Formula & Symmetry & Case & Method & Remark & Result \\
\hline
SnNi2MnSc2 & P-3m1, trigonal & at the lattice parameters of Sc2MnRu2Sn & r²SCAN & - & DOS near E_F (about ±0.2 eV) 0.494 states/eV per atom; spin polarisation of the electronic states near the Fermi level 13.04 %; largest local spin magnetic moment μ_spin 4.140 μB \\
LuNbSi & P4/nmm & - & LDA & - & DOS near E_F (about ±0.2 eV) 0.942 states/eV per atom \\
RuSrSi3 & I4mm, tetragonal & - & r²SCAN & - & DOS near E_F (about ±0.2 eV) 0.428 states/eV per atom; intraband plasma frequency ω_p (isotropic average) 4.370 eV; in-plane Drude plasma frequency 4.597 eV; ω_p ∥ c 3.878 eV; (ρλ)_avg over directions 15.47 10⁻¹⁶ Ω m²; product of resistivity and electron mean free path in the ab plane 13.84 10⁻¹⁶ Ω m² \\
Ti2WHfSi4 & Pm, monoclinic & - & r²SCAN & - & DOS near E_F (about ±0.2 eV) 0.470 states/eV per atom \\
GaFeSi & F-43m, cubic & at the lattice parameters of FeGaGe & HSE & doubtful: the cells may be in different spin or electronic states, so their differences needn't come from the stated change & DOS near E_F (about ±0.2 eV) 0.294 states/eV per atom \\
TaSi2CGe2 & Imm2 & - & HSE & - & DOS near E_F (about ±0.2 eV) 0.272 states/eV per atom \\
NiV3Hf2 & R-3m, rhombohedral & at the lattice parameters of Ta2V3Ni & vdW-DF2 & - & DOS near E_F (about ±0.2 eV) 1.024 states/eV per atom \\
InPd3Sr2 & R-3m, rhombohedral & - & MS-B86bl & - & DOS near E_F (about ±0.2 eV) 0.429 states/eV per atom \\
FeCoNi2 & P4/mmm & -1% biaxial strain in the (001) plane & SCAN & - & DOS near E_F (about ±0.2 eV) 0.500 states/eV per atom; mean Fermi speed 4.559 10⁵ m/s; spin polarisation of the electronic states near the Fermi level -44.23 %; largest local spin magnetic moment μ_spin 2.982 μB \\
AlAuFeTa & F-43m, cubic & - & HSE & not the ground state & DOS near E_F (about ±0.2 eV) 0.356 states/eV per atom; spin polarisation of the electronic states near the Fermi level -39.66 %; largest local spin magnetic moment μ_spin 2.650 μB \\
NiCoB2 & Pmn2_1, orthorhombic & - & r2SCAN+rVV10 & - & DOS near E_F (about ±0.2 eV) 0.410 states/eV per atom \\
NiCaSi2 & R-3m, rhombohedral & - & HISS & - & DOS near E_F (about ±0.2 eV) 0.217 states/eV per atom; mean Fermi speed 8.752 10⁵ m/s \\
Ta2TiW5 & Pmm2 & - & r²SCAN & - & DOS near E_F (about ±0.2 eV) 0.867 states/eV per atom \\
CrY2N & R-3m, rhombohedral & biaxially strained by +3% in the (0001) plane & HSE12s & - & DOS near E_F (about ±0.2 eV) 0.316 states/eV per atom; spin polarisation of the electronic states near the Fermi level 9.19 %; largest local spin magnetic moment μ_spin 4.485 μB; ΔE vs. the undeformed cell 21.84 meV/atom; average in-plane stress (σ_xx + σ_yy)/2 (tensile > 0) 5.426 GPa \\
Cr2Ni & Fd-3m & - & LDA (VWN) & - & DOS near E_F (about ±0.2 eV) 0.982 states/eV per atom \\
Ga3Cd & P4/mmm, tetragonal & at the lattice parameters of MgGa3 & GGA-PBEsol & - & DOS near E_F (about ±0.2 eV) 0.339 states/eV per atom; mean Fermi speed 14.02 10⁵ m/s \\
In5N2PAs2 & R3m & +2.4% biaxial strain in the (0001) plane, other dimensions held & EV93 & - & DOS near E_F (about ±0.2 eV) 0.079 states/eV per atom \\
Ga5ZnSc & P4/mmm, tetragonal & at the lattice parameters of YZnGa5 & r2SCAN+SOC & - & DOS near E_F (about ±0.2 eV) 0.333 states/eV per atom \\
Sn2NbTiAs2 & P4mm, tetragonal & - & BEEF-vdW & - & DOS near E_F (about ±0.2 eV) 0.373 states/eV per atom \\
Y2TiRh3 & P4/mmm & on the lattice of Sc2TiRh3 & HISS & - & DOS near E_F (about ±0.2 eV) 0.485 states/eV per atom \\
Zn4CdO5 & I4/mmm, tetragonal & - & GGA-PBEsol & - & DOS near E_F (about ±0.2 eV) 0.018 states/eV per atom; G_VRH 59.70 GPa; E_VRH 160.3 GPa; elastic modulus C11 252.5 GPa; elastic modulus C12 114.5 GPa; elastic modulus C13 137.6 GPa \\
Cr3Si & Fm-3m & - & PBEsol+SOC & doubtful & DOS near E_F (about ±0.2 eV) 0.784 states/eV per atom; largest local spin magnetic moment μ_spin 1.354 μB; maximum absolute local orbital moment 0.009 μB \\
Y3MgC & Pm-3m, cubic & uniaxial [110] strain of +3% & r2SCAN-L & - & DOS near E_F (about ±0.2 eV) 1.232 states/eV per atom; ΔE vs. the undeformed cell 6.110 meV/atom; uniaxial stress (+ tensile, − compressive) 2.929 GPa \\
InSc2YN & P4/mmm, tetragonal & uniaxial [110] strain of +0.75% & MS-B86bl & - & DOS near E_F (about ±0.2 eV) 0.485 states/eV per atom; ΔE vs. the undeformed cell 0.481 meV/atom; uniaxial stress (+ tensile, − compressive) 1.528 GPa \\
InGa3N3As & P3m1, trigonal & - & HSE & - & DOS near E_F (about ±0.2 eV) 0.104 states/eV per atom \\
SnVTa & Imma, orthorhombic & at the lattice parameters of TaVGa & N12 & - & DOS near E_F (about ±0.2 eV) 0.745 states/eV per atom \\
NbGe & P63/mmc & - & HSE & - & DOS near E_F (about ±0.2 eV) 0.812 states/eV per atom; mean Fermi speed 4.447 10⁵ m/s \\
Si4CGe3 & Amm2, orthorhombic & pressurized to 12 GPa & GFN1-xTB (tight binding) & - & DOS near E_F (about ±0.2 eV) 0.170 states/eV per atom \\
W2MoGeC4 & P3m1 & -0.5% biaxial strain in the (11-20) plane & GGA-PBEsol & - & DOS near E_F (about ±0.2 eV) 0.501 states/eV per atom; ΔE vs. the undeformed cell 0.612 meV/atom; average in-plane stress (σ_xx + σ_yy)/2 (tensile > 0) -1.643 GPa \\
Pd4Sc3Y & P4/mmm, tetragonal & - & GGA-PBEsol & - & DOS near E_F (about ±0.2 eV) 0.691 states/eV per atom \\
cubic MoBaO3 & - & uniaxial [111] strain of -2% & LAK & - & DOS near E_F (about ±0.2 eV) 0.415 states/eV per atom; ΔE vs. the undeformed cell 4.167 meV/atom; uniaxial stress (+ tensile, − compressive) -4.786 GPa \\
dhcp palladium & P6_3/mmc, hexagonal & uniaxial [11-20] strain of +0.8% & rMS-RPBEl & - & DOS near E_F (about ±0.2 eV) 2.072 states/eV per atom; mean Fermi speed 2.478 10⁵ m/s; ΔE vs. the undeformed cell 0.307 meV/atom; uniaxial stress (+ tensile, − compressive) 0.639 GPa \\